Compound	System	Theory	Remark	Result
AbbA CbbC-stacked GaSe-type Ga$_2$SeTe bilayer, upper layer Te-Ga-Ga-Se and lower layer Se-Ga-Ga-Te from the bottom	sites labeled bottom to top, uppercase for anions and lowercase for cations	r2SCAN+rVV10	not checked against measurements	valence band maximum relative to the vacuum above (at 0.19 of the way from Γ to K) -5.642 eV; share of the valence band maximum on layer 1 from the bottom 50 %; share of the valence band maximum on layer 2 from the bottom 50 %; conduction band minimum relative to the vacuum above (at Γ) -4.119 eV; share of the conduction band minimum on layer 1 from the bottom 50 %; share of the conduction band minimum on layer 2 from the bottom 50 %
monolayer Al$_2$S$_2$Se in the α-In$_2$Se$_3$ structure with atomic sequence S–Al–Se–Al–S from bottom to top	relaxed starting from the polar arrangement, bottom metal 4-fold, top metal 6-fold coordinated	DFT (LDA)	not checked against measurements; another form is lower than the polar one	valence band maximum relative to the vacuum above -6.775 eV; conduction band minimum relative to the vacuum above -5.486 eV
a bilayer of SnSSe (Se-Sn-S from the bottom) on HfSe2 in AbC BcA stacking	sites lettered from the bottom, anions in capitals, strained to a common lattice	DFT (LDA)	not checked against measurements	valence band maximum relative to the vacuum above -5.995 eV; conduction band minimum relative to the vacuum above -5.797 eV
bilayer of GaSe-type GaInS2 (S-In-Ga-S from the bottom) on SnSe2 in AbC BccB stacking	stacking sequence read from the bottom up, capital letters denote anions, lattice-matched by strain	rev-vdW-DF2	not checked against measurements	valence band maximum relative to the vacuum above -5.758 eV; conduction band minimum relative to the vacuum above -5.157 eV
α-In$_2$Se$_3$-type monolayer GaInS$_3$ (S-Ga-S-In-S, bottom to top)	relaxed starting from the polar arrangement, bottom metal 4-fold, top metal 6-fold coordinated	DFT (r2SCAN)	not checked against measurements	valence band maximum relative to the vacuum above -7.231 eV; conduction band minimum relative to the vacuum above -5.881 eV
parallel bilayer of GaSe-type InS on SnSe$_2$ in AbC BccB stacking	stacking sequence read from the bottom up, capital letters denote anions, lattice-matched by strain	rev-vdW-DF2	not checked against measurements	valence band maximum relative to the vacuum above -6.203 eV; conduction band minimum relative to the vacuum above -5.508 eV
PtSSe/PtS$_2$ van der Waals bilayer in AbC AbC stacking, upper PtSSe layer with S facing PtS$_2$, Se facing vacuum and Pt in between	stacking sequence read from the bottom up, capital letters denote anions, lattice-matched by strain	rev-vdW-DF2 with spin-orbit coupling	not checked against measurements	valence band maximum relative to the vacuum above (at 0.23 of the way from Γ to K) -5.004 eV; share of the valence band maximum on layer 1 from the bottom 40 %; share of the valence band maximum on layer 2 from the bottom 60 %; conduction band minimum relative to the vacuum above (at 0.87 of the way from Γ to K) -4.462 eV; share of the conduction band minimum on layer 1 from the bottom 26 %; share of the conduction band minimum on layer 2 from the bottom 74 %
antiparallel bilayer of GaSe-type AlS on GaS in AbbA BaaB stacking	stacking sequence read from the bottom up, capital letters denote anions, lattice-matched by strain	rev-vdW-DF2	not checked against measurements	valence band maximum relative to the vacuum above -6.177 eV; conduction band minimum relative to the vacuum above -4.329 eV
4-layer GaSe slab stacked AbbA BaaB AccA CaaC from bottom to top	sites labeled bottom to top, uppercase for anions and lowercase for cations	rev-vdW-DF2 with spin-orbit coupling	not checked against measurements	valence band maximum relative to the vacuum above (at 0.11 of the way from Γ to K) -5.431 eV; share of the valence band maximum on layer 1 from the bottom 14 %; share of the valence band maximum on layer 2 from the bottom 34 %; share of the valence band maximum on layer 3 from the bottom 36 %; share of the valence band maximum on layer 4 from the bottom 16 %; conduction band minimum relative to the vacuum above (at Γ) -4.409 eV
single-layer NbOI$_2$-type NbOClI with Cl up and I down	geometry optimization started from a polar phase	r2SCAN+rVV10	not checked against measurements	valence band maximum relative to the vacuum above (at X) -6.369 eV; conduction band minimum relative to the vacuum above (at Y) -5.328 eV
bilayer of α-In2Se3-type In2Te3 (fourfold side down) in AbBcA BaAcB stacking	sites labeled bottom to top, uppercase for anions and lowercase for cations	HSE06 on r2SCAN+rVV10 geometries	not checked against measurements; a layer's own planes slip at some shifts, so it may keep its form only by symmetry	valence band maximum relative to the vacuum above (at 0.29 of the way from Γ to M) -5.973 eV; share of the valence band maximum on layer 1 from the bottom 0.00 %; share of the valence band maximum on layer 2 from the bottom 100 %; conduction band minimum relative to the vacuum above (at Γ) -5.602 eV; share of the conduction band minimum on layer 1 from the bottom 90 %; share of the conduction band minimum on layer 2 from the bottom 10 %
CuAlP$_2$Se$_6$ monolayer isostructural with monolayer CuInP$_2$S$_6$	P up, relaxed from a polar starting geometry	DFT (r2SCAN)	not checked against measurements; another form is lower than the polar one	valence band maximum relative to the vacuum above -5.555 eV; conduction band minimum relative to the vacuum above -3.819 eV
4-layer GaS with AbbA CaaC AccA CaaC stacking	sites labeled bottom to top, uppercase for anions and lowercase for cations	optB86b-vdW	not checked against measurements	valence band maximum relative to the vacuum above -5.904 eV; conduction band minimum relative to the vacuum above -4.104 eV
α-In$_2$Se$_3$-type monolayer GaInSe$_3$ (Se-Ga-Se-In-Se, bottom to top)	relaxed starting from the polar arrangement, bottom metal 4-fold, top metal 6-fold coordinated	HSE06 on r2SCAN+rVV10 geometries	not checked against measurements	valence band maximum relative to the vacuum above (at 0.17 of the way from Γ to M) -6.772 eV; conduction band minimum relative to the vacuum above (at Γ) -5.558 eV
bilayer of MoSiGeN4 (N-Si-N-Mo-N-Ge-N from the bottom) on WSi2N4 in AbBcBbA CbBaBbC stacking	stacking sequence read from the bottom up, capital letters denote anions, lattice-matched by strain	rev-vdW-DF2	not checked against measurements	valence band maximum relative to the vacuum above -5.844 eV; conduction band minimum relative to the vacuum above -4.522 eV
antiparallel bilayer of Bi2Se3 in AbCaB CbAcB stacking	sites labeled bottom to top, uppercase for anions and lowercase for cations	rev-vdW-DF2	not checked against measurements	valence band maximum relative to the vacuum above -5.806 eV; conduction band minimum relative to the vacuum above -5.254 eV
bilayer of GaSe-type Ga2SSe (Se-Ga-Ga-S from the bottom) on HfS2 in AbC AccA stacking	stacking sequence read from the bottom up, capital letters denote anions, lattice-matched by strain	rev-vdW-DF2	not checked against measurements	valence band maximum relative to the vacuum above -6.284 eV; conduction band minimum relative to the vacuum above -5.506 eV
2D heterojunction of monolayer GaS and polar α-In$_2$Se$_3$-structured monolayer Ga$_2$Te$_3$	2×2 overlayer on a (√3×√3)R30° polar substrate strained to fit, octahedral side up, substrate P↓ (away from GaS)	optB86b-vdW	not checked against measurements	valence band maximum relative to the vacuum above -5.273 eV; conduction band minimum relative to the vacuum above -5.056 eV
bilayer CaI$_2$ stacked AbC AcB with one layer rotated in plane by 180°	sites labeled bottom to top, uppercase for anions and lowercase for cations	r2SCAN+rVV10	not checked against measurements	valence band maximum relative to the vacuum above (at Γ) -7.007 eV; share of the valence band maximum on layer 1 from the bottom 43 %; share of the valence band maximum on layer 2 from the bottom 57 %; conduction band minimum relative to the vacuum above (at M) -2.767 eV; share of the conduction band minimum on layer 1 from the bottom 59 %; share of the conduction band minimum on layer 2 from the bottom 41 %
bilayer of GaSe-type Ga2SSe (Se-Ga-Ga-S from the bottom) on SnS2 in AbC AccA stacking	stacking sequence read from the bottom up, capital letters denote anions, lattice-matched by strain	optB86b-vdW	not checked against measurements	valence band maximum relative to the vacuum above -6.220 eV; conduction band minimum relative to the vacuum above -5.528 eV
bilayer of GaSe-type Ga2SSe (Se-Ga-Ga-S from the bottom) on PtSe2 in AbC AbbA stacking	stacking sequence read from the bottom up, capital letters denote anions, lattice-matched by strain	DFT (LDA)	not checked against measurements	valence band maximum relative to the vacuum above -5.505 eV; conduction band minimum relative to the vacuum above -4.409 eV
bilayer of GaSe-type GaInSe2 (Se-In-Ga-Se from the bottom) on SnSe2 in AbC AccA stacking	stacking sequence read from the bottom up, capital letters denote anions, lattice-matched by strain	rev-vdW-DF2	not checked against measurements	valence band maximum relative to the vacuum above -5.805 eV; conduction band minimum relative to the vacuum above -5.185 eV
2D heterojunction of monolayer PtSe$_2$ and polar α-In$_2$Se$_3$-structured monolayer In$_2$Te$_3$	2×2 overlayer on a (√3×√3)R30° polar substrate strained to fit, octahedral side up, substrate P↓ (away from PtSe$_2$)	optB86b-vdW	not checked against measurements	valence band maximum relative to the vacuum above -5.639 eV; conduction band minimum relative to the vacuum above -5.061 eV
antiparallel two-layer stack with ZrSe$_2$ below, MgBr$_2$ above and atomic planes ordered AbC BaC from the bottom up	stacking sequence read from the bottom up, capital letters denote anions, lattice-matched by strain	rev-vdW-DF2	not checked against measurements	valence band maximum relative to the vacuum above -5.712 eV; conduction band minimum relative to the vacuum above -5.231 eV